Sn<sub>2</sub>GePb<sub>5</sub> in P3m1 by DFT (PBEsol) => D(E) averaged from about 0.4 eV below to about 0.4 eV above E<sub>F</sub> 0.308 states/eV per atom
Ti3TaSi8 in Cm, +3.6% uniaxial strain along [010] by DFT (PBE) => D(E) averaged from about 0.4 eV below to about 0.4 eV above E<sub>F</sub> 0.341 states/eV per atom